Relaxed structures from a DFT study of interstitial C near the interface of SiO2 on 4H-SiC(11-20)

They can include metastable forms and reference structures, such as a clean host or a free molecule. Learned potentials proposed many of the starting structures, and made any amorphous part.

A periodic cell (C81H4O57Si106, charge -1, net moment 1 μB), relaxed in r2SCAN:
248
Lattice="10.6618 0 0 0 10.0772 0 0.455 0.5969 26.1351" pbc="T T T"
C 8.112 2.07 0.502
Si 8.207 0.098 0.638
Si 2.771 0.168 0.626
C 2.805 2.093 0.587
C 6.453 9.483 0.573
Si 4.554 5.188 0.734
C 4.529 7.076 0.661
Si 6.324 7.601 0.669
Si 1.002 2.65 0.786
Si 6.326 2.685 0.771
C 0.911 4.546 0.783
C 6.319 4.568 0.817
Si 9.893 5.366 0.787
C 9.995 7.238 0.763
C 1.039 9.546 0.772
Si 1.12 7.693 0.872
Si 5.458 0.127 2.147
Si 9.008 2.712 2.137
Si 3.687 2.667 2.193
C 3.667 4.553 2.247
C 7.249 7.094 2.228
C 3.666 9.618 2.182
Si 0.118 0.173 2.263
C 5.453 2.021 2.258
C 0.108 2.057 2.273
C 9.011 4.609 2.266
Si 1.89 5.173 2.291
Si 7.234 5.21 2.314
Si 3.698 7.718 2.253
Si 9.029 7.758 2.28
C 9.009 9.642 2.266
C 1.949 7.047 2.355
Si 2.796 0.165 3.749
C 2.785 2.058 3.746
C 8.121 2.083 3.723
C 6.343 9.608 3.725
Si 8.11 0.191 3.774
Si 1.004 2.682 3.806
Si 6.34 2.675 3.788
C 1.005 4.562 3.823
C 6.334 4.566 3.816
Si 4.563 5.199 3.79
Si 9.895 5.205 3.812
C 4.587 7.097 3.777
C 9.9 7.102 3.807
Si 1.019 7.72 3.833
Si 6.355 7.728 3.765
C 1.024 9.608 3.78
Si 0.124 0.16 5.323
Si 5.459 0.166 5.292
C 0.119 2.056 5.335
C 5.454 2.058 5.321
Si 3.677 2.682 5.3
Si 9.005 2.689 5.3
C 3.679 4.571 5.323
C 9.006 4.575 5.337
Si 1.904 5.204 5.346
Si 7.229 5.206 5.34
C 7.236 7.102 5.312
Si 3.685 7.724 5.315
Si 9.011 7.734 5.333
C 3.681 9.613 5.298
C 9.005 9.622 5.311
C 1.91 7.096 5.351
Si 2.793 0.167 6.847
Si 8.118 0.169 6.846
C 2.787 2.062 6.842
C 8.116 2.064 6.847
C 4.574 7.101 6.846
Si 6.349 7.73 6.85
C 6.344 9.615 6.835
Si 1.01 2.687 6.871
Si 6.34 2.685 6.862
C 1.017 4.575 6.877
C 6.344 4.574 6.873
Si 4.57 5.208 6.859
Si 9.903 5.208 6.867
C 9.902 7.104 6.865
Si 1.017 7.729 6.871
C 1.014 9.616 6.861
C 5.452 2.061 8.403
C 10.782 2.067 8.416
Si 3.674 2.686 8.385
Si 9.007 2.691 8.391
C 3.684 4.574 8.398
C 9.017 4.578 8.399
Si 1.909 5.209 8.409
Si 7.241 5.21 8.402
C 1.91 7.104 8.404
C 7.241 7.104 8.385
Si 3.688 7.729 8.383
Si 9.015 7.732 8.396
C 3.68 9.614 8.386
C 9.008 9.62 8.393
Si 5.453 10.242 8.381
Si 10.786 10.252 8.403
C 2.782 2.058 9.917
C 8.114 2.068 9.934
Si 6.338 2.69 9.944
C 6.358 4.578 9.941
Si 4.582 5.206 9.93
Si 9.911 5.214 9.927
C 4.585 7.099 9.908
C 9.917 7.107 9.929
Si 1.029 7.734 9.938
Si 6.359 7.732 9.915
C 1.01 9.623 9.941
C 6.341 9.621 9.928
Si 2.788 10.241 9.923
Si 8.121 10.249 9.928
Si 1.009 2.692 9.958
C 1.025 4.579 9.953
Si 3.665 2.684 11.443
C 7.275 7.109 11.447
Si 3.699 7.719 11.434
C 5.44 2.071 11.494
C 10.769 2.084 11.525
Si 8.999 2.695 11.47
C 3.695 4.566 11.469
C 9.032 4.583 11.465
Si 1.928 5.215 11.485
Si 7.256 5.213 11.466
C 1.925 7.108 11.47
Si 9.046 7.742 11.465
C 3.675 9.607 11.47
C 9.005 9.627 11.467
Si 5.439 10.257 11.468
Si 10.779 10.261 11.48
C 2.733 2.04 12.929
C 4.648 7.044 12.91
C 8.079 2.051 13.005
Si 6.326 2.692 13.047
C 6.377 4.576 13.027
Si 4.596 5.167 13.006
Si 9.951 5.236 12.975
C 9.952 7.119 13.012
Si 6.386 7.746 12.957
Si 1.072 7.751 13.018
C 0.999 9.626 13.022
C 6.307 9.634 13.002
Si 2.768 10.238 13.003
Si 8.085 10.229 12.997
Si 1.015 2.731 13.073
C 1.082 4.628 13.061
Si 3.565 2.6 14.449
Si 8.969 2.739 14.446
Si 3.86 7.687 14.409
C 9.038 4.619 14.487
Si 7.29 5.308 14.498
C 2.075 7.215 14.547
C 7.264 7.167 14.509
Si 9.021 7.711 14.532
C 3.723 9.529 14.498
C 8.99 9.566 14.483
Si 10.698 10.225 14.521
C 5.353 2.044 14.578
C 10.713 2.043 14.6
C 3.725 4.506 14.595
Si 1.992 5.334 14.605
Si 5.45 10.228 14.589
H 8.499 9.942 15.388
H 2.866 2.099 15.648
O 4.764 7.267 15.749
O 0.962 5.063 15.84
O 3.067 9.479 15.834
O 5.466 2.704 15.896
O 6.444 5.013 15.866
Si 10.016 5.324 15.919
O 9.703 6.934 15.863
O 0.564 9.482 15.881
O 6.201 9.471 15.852
O 0.327 2.437 16.013
O 8.437 2.355 15.971
Si 4.992 4.299 15.981
Si 6.301 7.824 15.978
Si 1.784 8.418 15.971
Si 9.667 2.821 16.947
O 9.596 4.441 17.23
O 4.367 4.66 17.416
O 6.958 7.491 17.438
O 1.648 7.628 17.368
O 9.644 2.084 18.352
Si 7.178 8.123 18.925
Si 4.577 4.324 18.968
Si 1.727 7.81 18.964
O 8.613 8.888 19.011
O 3.289 8.121 19.237
O 5.871 9.052 19.153
O 3.92 2.902 19.275
O 6.15 4.293 19.323
O 0.618 8.908 19.41
O 3.83 10.509 19.645
O 1.441 6.461 19.824
Si 9.325 2.145 19.928
O 3.848 5.422 19.879
Si 4.43 9.057 19.873
Si 9.829 9.235 20.048
Si 3.287 1.791 20.227
O 1.681 1.926 20.223
O 7.777 2.461 20.218
O 7.206 7.085 20.159
O 9.707 0.698 20.483
O 10.201 3.249 20.716
Si 6.88 3.72 20.651
Si 2.529 5.703 20.765
Si 1.022 2.965 21.28
O 1.879 4.335 21.303
O 7.746 4.884 21.341
O 4.608 8.66 21.428
O 9.697 8.478 21.462
Si 7.183 6.369 21.61
O 5.77 3.31 21.728
O 3.649 1.897 21.796
O 3.041 6.606 22.016
O 5.666 6.368 22.182
Si 4.42 7.379 22.4
Si 4.935 2.309 22.655
O 10.888 6.166 22.661
O 1.013 2.312 22.77
O 8.098 7.038 22.76
Si 8.885 8.446 22.853
O 5.792 1 22.971
O 7.81 9.619 23.047
C 0.659 6.322 23.691
Si 7.075 0.703 23.885
O 8.069 1.984 23.941
O 4.395 7.905 23.918
O 4.528 2.989 24.038
O 10.013 3.725 24.03
O 9.899 8.569 24.098
Si 0.844 3.12 24.163
O 2.205 4.018 24.325
O 7.578 4.533 24.432
Si 8.629 3.276 24.764
Si 3.608 3.696 25.144
O 6.466 10.423 25.35
Si 3.942 8.365 25.393
O 4.279 5.126 25.542
Si 7.744 5.765 25.512
O 7.417 7.386 25.464
O 3.849 10.007 25.478
O 0.749 2.475 25.643
Si 10.063 9.176 25.597
O 0.811 10.048 25.588
H 6.004 2.853 25.741
O 9.355 5.628 25.681
O 2.439 7.796 25.693
H 1.887 5.542 26.045

A periodic cell (C81H4O57Si106), relaxed in r2SCAN:
248
Lattice="10.6618 0 0 0 10.0772 0 0.455 0.5969 26.1351" pbc="T T T"
C 2.809 2.037 0.585
C 8.096 2.133 0.562
Si 6.364 7.602 0.646
C 6.513 9.496 0.558
Si 2.777 0.114 0.664
C 0.901 4.467 0.734
Si 4.559 5.186 0.72
C 4.55 7.075 0.652
Si 8.186 0.227 0.751
Si 1.061 2.618 0.804
Si 6.323 2.728 0.782
C 6.314 4.59 0.82
Si 9.894 5.341 0.831
C 10.027 7.109 0.85
Si 1.033 7.661 0.828
C 1.028 9.541 0.792
Si 5.476 0.126 2.153
C 0.104 2.016 2.229
Si 3.692 2.659 2.201
Si 8.994 2.723 2.168
C 3.663 4.543 2.235
C 7.249 7.091 2.229
Si 3.7 7.69 2.243
Si 9.051 7.722 2.216
C 3.691 9.596 2.197
Si 0.123 0.122 2.29
C 5.454 2.02 2.257
C 9.001 4.581 2.304
Si 1.885 5.169 2.265
Si 7.234 5.21 2.317
C 1.955 7.049 2.323
C 9.013 9.633 2.276
C 2.785 2.042 3.742
C 8.121 2.06 3.74
C 6.35 9.598 3.733
Si 2.804 0.144 3.759
Si 8.123 0.166 3.786
Si 1.007 2.673 3.788
Si 6.342 2.666 3.792
C 1.002 4.552 3.803
C 6.331 4.555 3.82
Si 4.561 5.188 3.785
Si 9.888 5.21 3.817
C 4.594 7.084 3.777
C 9.89 7.103 3.825
Si 1.015 7.69 3.813
Si 6.366 7.711 3.766
C 1.03 9.588 3.803
Si 0.126 0.149 5.33
Si 5.457 0.15 5.292
C 0.119 2.045 5.317
C 5.452 2.044 5.321
Si 3.676 2.67 5.299
Si 9.004 2.681 5.302
C 3.673 4.558 5.32
C 9.006 4.565 5.345
Si 1.9 5.19 5.334
Si 7.23 5.195 5.342
C 1.91 7.082 5.346
C 7.238 7.091 5.32
Si 3.686 7.706 5.311
Si 9.013 7.717 5.338
C 3.684 9.597 5.303
C 9.007 9.609 5.328
C 2.785 2.049 6.838
C 8.116 2.054 6.848
C 4.573 7.088 6.848
Si 6.348 7.715 6.85
C 6.343 9.604 6.841
Si 2.791 10.231 6.845
Si 8.119 0.16 6.856
Si 1.008 2.676 6.861
Si 6.339 2.675 6.861
C 1.012 4.563 6.872
C 6.341 4.563 6.873
Si 4.567 5.194 6.858
Si 9.898 5.199 6.871
C 9.904 7.093 6.877
Si 1.018 7.712 6.872
C 1.014 9.603 6.867
C 5.449 2.053 8.4
C 10.779 2.056 8.406
Si 3.672 2.675 8.381
Si 9.003 2.682 8.39
C 3.68 4.564 8.396
C 9.012 4.568 8.403
Si 1.906 5.197 8.406
Si 7.236 5.199 8.402
C 1.91 7.093 8.406
C 7.24 7.094 8.39
Si 3.686 7.714 8.382
Si 9.016 7.72 8.402
C 3.677 9.603 8.386
C 9.006 9.609 8.396
Si 5.452 10.235 8.384
Si 10.782 10.238 8.402
C 2.779 2.051 9.911
C 8.111 2.058 9.929
Si 6.335 2.68 9.943
C 1.021 4.57 9.949
C 6.351 4.569 9.942
Si 4.576 5.196 9.932
Si 9.908 5.203 9.93
C 4.582 7.09 9.909
C 9.914 7.097 9.935
Si 1.024 7.722 9.939
Si 6.357 7.72 9.922
C 1.005 9.614 9.943
C 6.338 9.61 9.927
Si 2.783 10.235 9.924
Si 8.115 10.24 9.928
Si 1.005 2.683 9.952
Si 3.659 2.675 11.442
Si 3.697 7.708 11.438
C 5.434 2.062 11.488
C 10.765 2.076 11.515
Si 8.995 2.688 11.462
C 3.689 4.557 11.469
C 9.027 4.575 11.463
Si 1.923 5.206 11.484
Si 7.249 5.203 11.471
C 1.922 7.099 11.47
C 7.272 7.1 11.453
Si 9.043 7.732 11.469
C 3.67 9.598 11.464
C 8.999 9.618 11.465
Si 5.434 10.247 11.463
Si 10.775 10.253 11.483
C 2.728 2.033 12.924
C 4.642 7.034 12.912
C 8.072 2.045 12.988
Si 6.321 2.686 13.042
C 6.371 4.569 13.028
Si 4.59 5.157 13.012
Si 9.946 5.232 12.975
C 9.947 7.114 13.014
Si 1.067 7.742 13.021
Si 6.376 7.737 12.963
C 0.992 9.618 13.02
C 6.298 9.628 12.997
Si 2.758 10.23 12.998
Si 8.076 10.225 12.995
Si 1.011 2.724 13.065
C 1.076 4.621 13.059
Si 3.559 2.594 14.449
Si 8.962 2.735 14.423
Si 3.853 7.68 14.411
C 9.033 4.615 14.48
Si 7.284 5.303 14.501
C 2.068 7.208 14.545
C 7.255 7.163 14.514
Si 9.014 7.705 14.538
C 3.716 9.522 14.489
C 8.979 9.559 14.478
Si 10.688 10.218 14.519
C 5.347 2.039 14.572
C 10.704 2.037 14.582
C 3.718 4.498 14.601
Si 1.985 5.326 14.612
Si 5.442 10.223 14.588
H 8.489 9.937 15.383
H 2.86 2.082 15.644
O 0.953 5.057 15.842
O 4.755 7.265 15.75
O 3.054 9.484 15.816
O 6.192 9.472 15.847
O 8.412 2.347 15.933
O 5.465 2.693 15.887
O 6.441 5.005 15.868
Si 10.007 5.316 15.921
O 9.694 6.927 15.866
O 0.553 9.473 15.875
O 0.307 2.438 15.991
Si 4.992 4.287 15.991
Si 6.291 7.825 15.987
Si 1.778 8.414 15.966
Si 9.638 2.81 16.915
O 9.575 4.424 17.22
O 4.385 4.633 17.433
O 1.665 7.623 17.362
O 6.934 7.513 17.452
O 9.584 2.039 18.296
Si 1.742 7.879 18.95
Si 7.187 8.212 18.908
O 8.609 9.017 18.884
Si 4.602 4.323 18.991
O 5.864 9.129 19.141
O 3.336 8.063 19.216
O 4.276 2.78 19.277
O 0.655 9.046 19.292
O 6.138 4.535 19.436
O 3.643 10.454 19.623
O 3.628 5.252 19.848
Si 9.282 2.198 19.866
O 1.383 6.609 19.893
Si 4.414 9.079 19.852
Si 9.842 9.336 19.91
O 1.837 2.252 20.097
Si 3.389 1.825 20.199
O 7.749 2.569 20.166
O 7.296 7.219 20.176
O 9.704 0.771 20.459
O 10.192 3.333 20.558
Si 6.899 3.836 20.688
Si 2.456 5.795 20.804
Si 1.002 3.129 21.16
O 9.686 8.488 21.26
O 7.819 4.971 21.36
O 4.629 8.73 21.415
O 1.668 4.557 21.468
Si 7.296 6.473 21.616
O 3.771 1.849 21.769
O 5.841 3.372 21.803
O 3.14 6.643 21.991
O 5.78 6.491 22.194
Si 4.485 7.445 22.391
Si 5.053 2.26 22.648
O 0.974 2.354 22.595
O 8.263 7.096 22.764
Si 9.119 8.468 22.77
O 5.991 0.981 22.918
O 8.151 9.666 23.212
O 0.802 7.448 23.534
C 10.814 8.438 23.649
Si 7.25 0.735 23.9
O 8.132 2.09 23.939
O 4.432 7.945 23.918
Si 0.894 3.105 24.003
O 4.552 2.858 24.052
O 0.781 9.64 24.084
O 10.113 3.763 24.155
O 2.23 3.94 24.352
O 7.599 4.571 24.426
Si 8.667 3.352 24.808
Si 3.66 3.623 25.136
O 0.898 2.064 25.317
O 6.552 10.478 25.341
O 7.43 7.394 25.441
Si 3.948 8.354 25.393
O 4.3 5.064 25.539
Si 7.76 5.79 25.52
O 3.865 10.001 25.503
Si 0.49 10.475 25.452
O 9.552 10.435 25.605
H 6.023 2.869 25.748
O 9.349 5.563 25.732
O 2.452 7.793 25.698
H 1.858 5.49 25.998

A periodic cell (C81H4O57Si106, charge -1, net moment 1 μB), relaxed in r2SCAN:
248
Lattice="10.6618 0 0 0 10.0772 0 0.455 0.5969 26.1351" pbc="T T T"
C 8.114 2.122 0.527
Si 2.826 0.167 0.636
C 2.84 2.091 0.592
C 6.445 9.526 0.612
Si 8.153 0.212 0.695
Si 4.585 5.202 0.723
C 4.568 7.091 0.663
Si 6.361 7.633 0.664
Si 1.036 2.655 0.78
Si 6.344 2.734 0.773
C 0.954 4.546 0.785
C 6.344 4.604 0.824
Si 9.945 5.384 0.778
C 10.079 7.238 0.785
C 1.117 9.541 0.805
Si 1.185 7.694 0.914
Si 9.032 2.747 2.134
Si 0.143 0.188 2.241
Si 5.472 0.159 2.16
Si 3.711 2.681 2.186
C 3.697 4.564 2.247
C 7.286 7.119 2.23
Si 9.07 7.783 2.237
C 3.702 9.628 2.208
C 9.031 9.673 2.236
C 5.474 2.047 2.265
C 0.131 2.073 2.274
C 9.044 4.634 2.276
Si 1.924 5.18 2.289
Si 7.266 5.234 2.306
Si 3.735 7.723 2.252
C 2.005 7.046 2.395
Si 2.814 0.177 3.749
C 2.804 2.07 3.745
C 8.144 2.099 3.726
C 6.373 9.626 3.732
Si 8.142 0.206 3.756
Si 1.021 2.695 3.797
Si 6.363 2.693 3.783
C 1.027 4.575 3.825
C 6.36 4.582 3.818
Si 4.59 5.21 3.782
Si 9.919 5.226 3.807
C 4.627 7.109 3.784
C 9.925 7.127 3.804
Si 1.047 7.73 3.832
Si 6.395 7.741 3.764
C 1.041 9.621 3.784
Si 0.142 0.177 5.314
Si 5.474 0.175 5.283
C 0.135 2.069 5.332
C 5.471 2.068 5.319
Si 3.692 2.692 5.291
Si 9.023 2.703 5.292
C 3.695 4.582 5.322
C 9.026 4.589 5.339
Si 1.921 5.213 5.34
Si 7.251 5.217 5.336
C 7.263 7.113 5.318
Si 3.709 7.732 5.309
Si 9.033 7.744 5.323
C 3.699 9.621 5.299
C 9.022 9.635 5.308
C 1.932 7.108 5.362
Si 2.804 0.174 6.837
Si 8.133 0.18 6.841
C 2.799 2.069 6.837
C 8.13 2.074 6.842
C 4.59 7.108 6.848
Si 6.365 7.735 6.844
C 6.356 9.623 6.837
Si 1.021 2.694 6.864
Si 6.353 2.694 6.855
C 1.027 4.582 6.877
C 6.357 4.583 6.871
Si 4.583 5.213 6.854
Si 9.914 5.218 6.864
C 9.919 7.114 6.866
Si 1.034 7.735 6.874
C 1.025 9.624 6.861
C 5.459 2.068 8.397
C 10.788 2.071 8.41
Si 3.681 2.691 8.375
Si 9.013 2.696 8.386
C 3.691 4.579 8.394
C 9.022 4.584 8.398
Si 1.916 5.213 8.407
Si 7.247 5.214 8.398
C 1.92 7.109 8.408
C 7.251 7.109 8.386
Si 3.696 7.73 8.376
Si 9.026 7.736 8.392
C 3.686 9.618 8.382
C 9.014 9.625 8.387
Si 5.462 10.251 8.376
Si 10.791 10.255 8.394
C 2.784 2.062 9.906
C 8.116 2.07 9.929
Si 6.34 2.691 9.94
C 1.026 4.581 9.948
C 6.357 4.579 9.938
Si 4.581 5.207 9.928
Si 9.913 5.213 9.927
C 4.588 7.101 9.903
C 9.919 7.109 9.929
Si 1.028 7.734 9.935
Si 6.363 7.731 9.914
C 1.009 9.626 9.938
C 6.342 9.621 9.922
Si 2.788 10.246 9.918
Si 8.12 10.251 9.921
Si 1.01 2.693 9.952
Si 3.661 2.682 11.437
C 7.272 7.106 11.443
Si 3.696 7.715 11.427
C 5.438 2.068 11.485
C 10.766 2.083 11.515
Si 8.996 2.694 11.467
C 3.689 4.564 11.464
C 9.027 4.582 11.461
Si 1.922 5.212 11.481
Si 7.25 5.209 11.467
C 1.921 7.106 11.465
Si 9.042 7.738 11.463
C 3.67 9.605 11.459
C 8.999 9.625 11.461
Si 5.436 10.253 11.457
Si 10.774 10.261 11.478
C 2.725 2.036 12.916
C 4.637 7.036 12.896
C 8.075 2.049 13.002
Si 6.321 2.688 13.044
C 6.368 4.57 13.021
Si 4.587 5.159 13.007
Si 9.938 5.232 12.977
C 9.94 7.115 13.01
Si 1.058 7.744 13.014
Si 6.372 7.738 12.95
C 0.986 9.621 13.014
C 6.295 9.63 12.99
Si 2.752 10.234 12.992
Si 8.073 10.229 12.993
Si 1.008 2.726 13.066
C 1.069 4.622 13.053
Si 3.555 2.593 14.441
Si 3.832 7.679 14.386
Si 8.964 2.731 14.453
C 9.022 4.611 14.486
Si 7.269 5.296 14.502
C 2.055 7.204 14.529
C 7.244 7.154 14.494
Si 9.003 7.702 14.535
C 3.703 9.52 14.482
C 8.973 9.558 14.476
Si 10.685 10.217 14.518
C 5.343 2.037 14.571
C 10.709 2.037 14.592
C 3.71 4.495 14.589
Si 1.978 5.325 14.602
Si 5.432 10.217 14.582
H 8.483 9.934 15.382
H 2.854 2.077 15.632
O 4.724 7.246 15.716
O 0.945 5.055 15.828
O 6.176 9.45 15.833
O 3.046 9.468 15.811
O 5.444 2.686 15.889
O 6.411 4.995 15.86
Si 9.999 5.313 15.924
O 9.681 6.923 15.86
O 0.549 9.465 15.868
O 8.442 2.337 15.975
O 0.329 2.43 15.999
Si 4.96 4.28 16.001
Si 6.259 7.799 15.953
Si 1.767 8.397 15.966
Si 9.677 2.801 16.957
O 9.588 4.423 17.226
O 1.623 7.576 17.334
O 4.293 4.611 17.417
O 6.867 7.416 17.395
O 9.696 2.062 18.354
O 8.449 8.915 18.846
Si 1.601 7.797 18.94
Si 7.045 8.098 18.866
Si 4.444 4.317 18.997
O 5.72 9.006 19.06
O 0.467 8.911 19.245
O 3.839 2.88 19.328
O 3.148 8.111 19.258
O 6.012 4.314 19.35
O 3.728 10.489 19.622
O 3.643 5.406 19.848
O 1.274 6.479 19.825
Si 9.262 2.089 19.914
Si 4.318 9.034 19.856
Si 9.668 9.177 19.908
O 7.711 2.471 20.066
O 7.065 7.052 20.076
Si 3.238 1.755 20.29
O 1.637 1.922 20.307
O 9.565 0.615 20.442
Si 6.812 3.688 20.613
O 10.101 3.158 20.778
Si 2.358 5.732 20.788
O 9.463 8.26 21.185
Si 0.936 2.958 21.336
O 7.662 4.87 21.283
O 1.705 4.376 21.351
O 4.548 8.645 21.404
Si 7.035 6.338 21.533
O 5.78 3.195 21.727
O 3.682 1.776 21.841
O 2.91 6.649 22
O 5.499 6.284 22.07
Si 4.321 7.356 22.369
Si 4.991 2.181 22.683
O 7.865 7.044 22.695
Si 8.931 8.281 22.731
O 0.999 2.312 22.822
O 5.897 0.901 22.997
O 8.037 9.6 23.109
O 11.06 6.961 23.742
Si 7.218 0.647 23.911
O 8.059 2.042 23.93
O 4.384 7.877 23.899
C 10.297 8.003 23.866
O 4.558 2.904 24.05
O 10.034 3.785 24.059
Si 0.856 3.167 24.185
O 2.244 4.023 24.344
O 7.587 4.572 24.441
Si 8.639 3.313 24.748
Si 3.653 3.674 25.128
Si 3.971 8.358 25.38
Si 10.363 8.975 25.371
O 6.499 10.461 25.378
O 4.335 5.101 25.539
Si 7.774 5.804 25.508
O 7.443 7.419 25.473
O 3.892 10.001 25.492
O 9.195 10.13 25.513
O 1.011 9.991 25.591
O 0.762 2.484 25.656
O 9.366 5.631 25.727
H 6.024 2.881 25.753
O 2.502 7.761 25.753
H 1.919 5.544 26.04

A periodic cell (C81H4O57Si106), relaxed in r2SCAN:
248
Lattice="10.6618 0 0 0 10.0772 0 0.455 0.5969 26.1351" pbc="T T T"
C 8.082 2.105 0.521
Si 2.806 0.157 0.628
C 2.843 2.075 0.593
C 6.395 9.523 0.629
Si 8.097 0.212 0.723
Si 4.579 5.199 0.712
C 4.529 7.086 0.667
C 10.032 7.232 0.711
Si 6.313 7.638 0.666
Si 1.051 2.632 0.792
Si 6.323 2.742 0.764
C 1.032 4.52 0.82
C 6.363 4.62 0.765
Si 10.028 5.315 0.793
C 1.083 9.52 0.764
Si 1.166 7.671 0.879
Si 9.023 2.724 2.124
Si 0.122 0.177 2.228
Si 5.444 0.161 2.17
Si 3.709 2.676 2.192
C 3.722 4.559 2.25
C 9.034 4.618 2.229
C 7.266 7.115 2.209
Si 9.04 7.774 2.217
C 3.674 9.624 2.202
C 9.008 9.662 2.228
C 0.123 2.06 2.27
C 5.469 2.051 2.26
Si 1.956 5.168 2.31
Si 7.259 5.235 2.272
Si 3.711 7.721 2.255
C 1.977 7.04 2.369
C 2.798 2.067 3.742
C 8.141 2.093 3.715
C 6.358 9.623 3.726
Si 2.8 0.174 3.752
Si 8.129 0.2 3.76
Si 1.016 2.686 3.801
Si 6.361 2.692 3.781
C 1.028 4.568 3.82
C 6.372 4.581 3.796
Si 4.601 5.206 3.784
Si 9.918 5.217 3.788
C 4.613 7.106 3.775
C 9.913 7.118 3.768
Si 1.034 7.725 3.821
Si 6.38 7.738 3.76
C 1.026 9.614 3.767
Si 0.136 0.173 5.312
Si 5.468 0.174 5.287
C 0.134 2.064 5.33
C 5.471 2.068 5.313
Si 3.691 2.69 5.294
Si 9.024 2.698 5.289
C 3.698 4.58 5.316
C 9.03 4.586 5.319
Si 1.921 5.209 5.342
Si 7.254 5.215 5.326
C 1.924 7.105 5.346
C 7.257 7.111 5.305
Si 3.703 7.73 5.31
Si 9.027 7.738 5.309
C 3.691 9.62 5.294
C 9.017 9.63 5.299
Si 2.803 0.173 6.84
Si 8.132 0.178 6.841
C 2.802 2.068 6.835
C 8.132 2.072 6.835
C 4.589 7.106 6.843
C 9.918 7.111 6.848
Si 6.364 7.733 6.842
C 6.355 9.622 6.832
Si 1.024 2.691 6.866
Si 6.355 2.693 6.854
C 1.031 4.58 6.874
C 6.362 4.582 6.859
Si 4.587 5.211 6.855
Si 9.918 5.215 6.856
Si 1.033 7.733 6.869
C 1.025 9.621 6.853
C 5.466 2.069 8.394
C 10.794 2.07 8.408
Si 3.687 2.69 8.379
Si 9.019 2.695 8.386
C 3.697 4.579 8.392
C 9.028 4.583 8.389
Si 1.922 5.212 8.407
Si 7.252 5.213 8.394
C 1.923 7.108 8.401
C 7.254 7.109 8.38
Si 3.7 7.73 8.379
Si 9.029 7.734 8.387
C 3.689 9.618 8.38
C 9.018 9.623 8.382
Si 5.466 10.251 8.38
Si 10.796 10.254 8.394
C 2.793 2.063 9.908
C 8.126 2.07 9.926
Si 6.349 2.692 9.941
C 1.034 4.581 9.947
C 6.366 4.58 9.934
Si 4.59 5.208 9.93
Si 9.921 5.213 9.924
C 4.595 7.102 9.903
C 9.926 7.109 9.922
Si 1.036 7.734 9.935
Si 6.37 7.732 9.916
C 1.017 9.626 9.936
C 6.35 9.622 9.921
Si 2.796 10.247 9.922
Si 8.128 10.252 9.922
Si 1.019 2.694 9.955
Si 3.673 2.684 11.441
C 7.283 7.109 11.446
Si 3.708 7.717 11.434
C 5.45 2.071 11.486
C 10.778 2.084 11.517
Si 9.008 2.695 11.468
C 3.701 4.566 11.466
C 9.039 4.583 11.459
Si 1.934 5.214 11.483
Si 7.261 5.211 11.468
C 1.932 7.108 11.465
Si 9.053 7.739 11.463
C 3.682 9.607 11.461
C 9.01 9.626 11.459
Si 5.447 10.255 11.462
Si 10.786 10.262 11.481
C 2.741 2.038 12.922
C 4.651 7.04 12.905
C 8.089 2.052 13.002
Si 6.335 2.692 13.047
C 6.382 4.574 13.023
Si 4.601 5.162 13.011
Si 9.953 5.234 12.976
C 9.955 7.118 13.008
Si 1.075 7.747 13.018
Si 6.386 7.742 12.959
C 1.001 9.623 13.017
C 6.308 9.633 12.996
Si 2.768 10.236 12.999
Si 8.087 10.231 12.995
Si 1.023 2.728 13.069
C 1.085 4.625 13.055
Si 3.571 2.596 14.449
Si 3.857 7.682 14.404
Si 8.979 2.734 14.453
C 9.04 4.614 14.485
Si 7.29 5.302 14.502
C 2.075 7.209 14.539
C 7.263 7.162 14.506
Si 9.022 7.706 14.535
C 3.722 9.524 14.492
C 8.99 9.562 14.476
Si 10.7 10.221 14.522
C 5.359 2.042 14.577
C 10.724 2.04 14.595
C 3.727 4.501 14.596
Si 1.995 5.329 14.607
Si 5.452 10.222 14.593
H 8.498 9.938 15.38
H 2.87 2.082 15.64
O 4.755 7.257 15.738
O 0.963 5.058 15.835
O 3.062 9.475 15.82
O 6.2 9.46 15.847
O 5.467 2.697 15.893
O 6.439 5.006 15.865
Si 10.017 5.317 15.924
O 9.702 6.928 15.861
O 0.563 9.469 15.874
O 8.456 2.342 15.976
O 0.344 2.434 16.002
Si 4.988 4.291 15.999
Si 6.291 7.811 15.98
Si 1.783 8.405 15.972
Si 9.691 2.807 16.955
O 9.603 4.428 17.228
O 4.356 4.638 17.432
O 6.922 7.458 17.436
O 1.647 7.597 17.354
O 9.705 2.069 18.356
Si 7.143 8.107 18.918
O 8.578 8.873 18.944
Si 4.53 4.288 18.992
Si 1.704 7.785 18.956
O 5.833 9.037 19.139
O 3.276 8.048 19.23
O 3.952 2.825 19.26
O 0.597 8.907 19.349
O 6.092 4.313 19.38
O 3.724 10.442 19.641
O 1.377 6.466 19.846
Si 9.313 2.106 19.921
O 3.73 5.332 19.903
Si 4.392 9.018 19.864
Si 9.796 9.197 19.985
O 7.76 2.454 20.125
Si 3.272 1.756 20.231
O 1.676 1.976 20.235
O 7.185 7.081 20.162
O 9.659 0.645 20.469
Si 6.869 3.681 20.653
O 10.152 3.186 20.775
Si 2.444 5.698 20.807
Si 0.986 2.959 21.322
O 7.728 4.855 21.338
O 9.641 8.366 21.35
O 1.743 4.381 21.402
O 4.591 8.628 21.418
Si 7.163 6.339 21.601
O 3.668 1.843 21.792
O 5.832 3.187 21.765
O 3 6.604 22.035
O 5.64 6.332 22.172
Si 4.397 7.351 22.391
Si 4.96 2.197 22.67
O 1.04 2.27 22.797
O 8.079 6.99 22.769
Si 8.947 8.36 22.8
O 5.766 0.852 23.005
O 7.883 9.535 23.108
Si 7.074 0.593 23.915
O 7.936 1.962 23.914
O 4.409 7.883 23.915
O 10.143 8.481 23.884
O 4.532 2.918 24.037
O 9.972 3.557 24.053
Si 0.847 3.076 24.185
O 10.284 6.018 24.265
O 2.201 3.994 24.357
O 7.577 4.495 24.435
Si 8.56 3.189 24.739
Si 3.628 3.668 25.127
C 9.629 5.877 25.286
Si 7.733 5.847 25.383
O 7.358 7.474 25.428
Si 3.951 8.35 25.379
Si 10.306 9.035 25.378
O 6.418 10.431 25.401
O 4.312 5.097 25.536
O 0.974 9.991 25.536
O 3.851 9.988 25.481
O 9.133 10.14 25.532
O 0.769 2.45 25.681
H 6.002 2.875 25.748
O 2.461 7.745 25.696
H 1.979 5.513 26.065
